When Ca3AsN (Pnma) is calculated with r²SCAN shifted to the HSE06 gap, the RI at 589 nm (along a) is 2.99, the refractive index n_b at 589 nm is 2.98 and the n_c(589 nm) is 2.98. We ran r²SCAN+rVV10 shifted to the HSE06 gap on C8H8BiCl3N4 (P-1) and found that its refractive index at 589 nm in a direction 57° from the b axis is 1.80, its refractive index at 589 nm for light polarized at 36° to a is 1.90 and its refractive index at 589 nm in a direction 40° from the b axis is 2.03. We ran r²SCAN+rVV10 shifted to the HSE06 gap on P4O7 (P21/c) and found that its 589 nm index of refraction with vibration direction approximately normal to (100) is 1.74, its refractive index n_b at 589 nm is 1.78 and its refractive index n for 589 nm light polarised at 6° to the c axis is 1.79. When C14H14F3NO2 (P-1) is calculated with r²SCAN+rVV10 shifted to the HSE06 gap, the refractive index at 589 nm in a direction 38° from the b axis is 1.59, the refractive index n for 589 nm light polarised at 26° to the c axis is 1.71 and the refractive index at 589 nm for light polarized at 16° to a is 1.76. When LiCoPtS4 (Imma) is calculated with r²SCAN shifted to the HSE06 gap, the RI at 589 nm (along a) is 3.63, the refractive index n_b at 589 nm is 3.65 and the n_c(589 nm) is 3.72. When KGaI4 (P21/c) is calculated with r²SCAN+rVV10 shifted to the HSE06 gap, the refractive index at 589 nm for light polarized at 24° to a is 2.01, the refractive index n for 589 nm light polarised at 17° to the c axis is 2.03 and the refractive index n_b at 589 nm is 2.04. When ordered Rb0.5K0.5AuF4 (I-4) is calculated with r²SCAN shifted to the HSE06 gap, the RI at 589 nm (polarization ⊥ c) is 1.69 and the n_c(589 nm) is 1.47. When NaNb3Cl8 (R-3m) is calculated with r²SCAN shifted to the HSE06 gap, the RI at 589 nm (polarization ⊥ c) is 2.25 and the n_c(589 nm) is 1.99. We ran r²SCAN+rVV10 shifted to the HSE06 gap on Tl3La2CeTe6 (C2/m) and found that its n(589 nm, E ⊥ ab) is 2.93, its RI at 589 nm (along a) is 2.96 and its refractive index n_b at 589 nm is 2.96. We ran r²SCAN shifted to the HSE06 gap on Ag2Cd3P10 (R3m) and found that its RI at 589 nm (polarization ⊥ c) is 3.94 and its n_c(589 nm) is 3.86. When ordered MgTe0.5Se0.5 (P3m1) is calculated with r²SCAN+rVV10 shifted to the HSE06 gap, the RI at 589 nm (polarization ⊥ c) is 2.30 and the n_c(589 nm) is 2.34. We ran r²SCAN+rVV10 shifted to the HSE06 gap on C12H15N3O (P-1) and found that its refractive index n for 589 nm light polarised at 39° to the c axis is 1.70, its refractive index at 589 nm in a direction 33° from the b axis is 1.78 and its refractive index at 589 nm for light polarized at 36° to a is 1.80. When Ba4In2Se2S5 (P4/mbm) is calculated with r²SCAN+rVV10 shifted to the HSE06 gap, the RI at 589 nm (polarization ⊥ c) is 2.42 and the n_c(589 nm) is 2.52. When ordered AuInSe0.5S1.5 (C2) is calculated with r²SCAN+rVV10 shifted to the HSE06 gap, the refractive index at 589 nm for light polarized at 16° to a is 2.94, the refractive index n_b at 589 nm is 3.25 and the refractive index n for 589 nm light polarised at 41° to the c axis is 3.56. When PrYNBr3 (C2/m) is calculated with r²SCAN+rVV10 shifted to the HSE06 gap, the refractive index at 589 nm for light polarized at 20° to a is 2.09, the refractive index n_b at 589 nm is 2.15 and the refractive index n for 589 nm light polarised at 50° to the c axis is 2.17. When RbKPoSe4 (Cm) is calculated with r²SCAN+rVV10 shifted to the HSE06 gap, the refractive index at 589 nm for light polarized at 7° to a is 3.22, the refractive index n_b at 589 nm is 3.28 and the refractive index at 589 nm for light polarized nearly perpendicular to the ab plane is 3.51.